Formula & Symmetry & Theory & Result \\
\hline
Sc6Co2Si & Immm & r2SCAN & shear elastic modulus 44.5 GPa; Young modulus 114 GPa; transverse contraction ratio 0.28; crystallographic density D_x 4.04 g/cm³; inverse volume compressibility 85.7 GPa; universal elastic anisotropy (A_U) 0.13 \\
C2H3AgN6O2 & P21/c & r²SCAN+rVV10 & ΔH_f 0.07 eV atom⁻¹ \\
Sr4Bi2O & P21/m & r²SCAN+rVV10 & bulk/shear modulus ratio 1.57; longitudinal sound velocity v_L 3.06 km s⁻¹; transverse sound velocity 1.79 km s⁻¹; average sound velocity 1.99 km s⁻¹; Debye temperature 183 K; theoretical minimum κ_L 0.35 W/mK \\
MgMnB4 & Cmmm & r2SCAN & volume-normalised absorption cross-section of a small spherical particle in water over 400–700 nm 12 μm²/μm³; volume-normalised absorption cross-section of a small spherical particle in water over 700–1350 nm 2.8 μm²/μm³ \\
LaNiSb & P63/mmc & r2SCAN & nearest-neighbour bond length d(Ni–Sb) 2.54 Å; nearest-neighbour bond length d(La–Ni) 3.32 Å \\
Sc3In2Se6 & C2/m & r²SCAN+rVV10 & ΔH_f -1.46 eV atom⁻¹ \\
La4O2Se3 & C2/m & r2SCAN & ρ × λ (worst axis) 170 ×10⁻¹⁶ Ω m² \\
Mg3Rh2Au & P4/mmm & r2SCAN & ΔH_f -0.56 eV atom⁻¹ \\